Simulation summary

## SnCoMn2 [F-43m], under uniaxial strain of +1.2% in the [111] direction
DFT-PBEsol results
remark: doubtful
density of states within about 0.2 eV of the Fermi level: 1.068 states/eV per atom
mean Fermi velocity: 1.034 10⁵ m/s
spin polarisation near the Fermi level: 83.57 %
largest spin moment on one atom: 2.985 μB
energy relative to the unstrained cell: 1.264 meV/atom
uniaxial stress, positive in tension: 2.714 GPa

## GaY3MgSi [I4/mmm]
DFT-HSE06 results
longitudinal speed of sound in a polycrystal: 4.583 km/s
transverse speed of sound in a polycrystal: 2.424 km/s
elastic Debye temperature: 280.9 K

## Cu2SO [Fmmm]
MS1 results
volume: 14 Å³/atom

## AlBNP [P3m1], external pressure of 20 GPa
DFT-HSE06 results
calculated band gap: 1.8 eV

## Y6C3Se2S [C2/m], external pressure of 1.5 GPa
DFT-PBEsol results
lowest optical phonon at the zone centre (negative if imaginary): 127.1 cm⁻¹

## theta-aluminium oxide, +2% biaxial strain in (001), no Poisson relaxation
r2SCAN+D4 results
mean electronic relative permittivity: 2.990
long-wavelength refractive index (mean over directions): 1.729
expt.: unstrained Al2O3 (R-3c): electronic permittivity = 3.1 (single crystal, 300 K); unstrained Al2O3 (phase not stated): refractive index = 1.76 (at 500 nm, bulk)

## CdAuCsSe2 [Cmme]
PBEsol+D3 results
mean electron mass: 0.28 m_e

## MgSr2Sb2 [Cmc21], under uniaxial strain of -2.4% in the [001] direction
DFT-HSE06 results
calculated smallest direct gap: 1.537 eV
energy relative to the unstrained cell: 1.607 meV/atom
uniaxial stress, positive in tension: -0.606 GPa

## Ga2Ni4LaY [P-6m2]
SevenNet-l3i5 (machine-learned potential) results
bulk modulus: 98 GPa

## HgMgNa2F6 [R3], under uniaxial strain of +1% in the [1-100] direction
DFT-PBEsol results
volume: 13 Å³/atom

## HfZrTi2S8 [P3m1]
MACE-MPA-0+D3(BJ) (machine-learned potential) results
volume: 20 Å³/atom

## Mg2SiGeAs4 [I-4]
DFT (LDA) results
bulk modulus: 63 GPa